Calculated properties

crystal	symmetry	system	functional	remark	result	experiment
monoclinic iron vanadium oxide FeV2O6	C2/m	-	r²SCAN+U	the magnetic order is undecided	maximum on-site magnetic moment 3.37 μB; μ_0M_s 0.00 T; E(lowest non-FM order) − E(FM) -0.4 meV per magnetic atom	-
Ca2Sn3O8	C2/m	-	HSE06 with spin-orbit coupling where it matters, over all directions	-	CBM effective mass 0.38 m₀	-
hexagonal intermetallic Ho5Tl4	P6_3/mcm	(0001) surface plane	PBEsol	-	E_surf 1.1 J m⁻²	-
hexagonal indium hafnium nitride InHf3N2	P6_3/mmc	Se in dilute solid solution	r2SCAN	-	enthalpy of solution of Se substituting for N 0.63 eV; E_sol(Se_N) at the solubility limit 2.92 eV; relaxation volume of Se on the N site 17.2 Å3	-
Nd3FeO6	Cmc21	-	r2SCAN	-	density ρ 6.48 g/cm^3; decomposition energy (negative if stable) 0 meV per atom	-
monoclinic magnesium vanadium oxide Mg2V4O9	C2/c	-	r2SCAN	-	maximum on-site magnetic moment 1.19 μB; μ_0M_s 0.47 T; E(lowest non-FM order) − E(FM) 16 meV per magnetic atom	-
α-sodium trioxovanadate(V)	-	-	r²SCAN+rVV10	-	formation energy per atom -2.5 eV atom⁻¹	formation enthalpy = -1145.8 kJ/mol, or -2.3751 eV/atom (298 K)
Y3Ir	Pnma	-	r2SCAN	-	formation energy per atom -0.6 eV atom⁻¹	-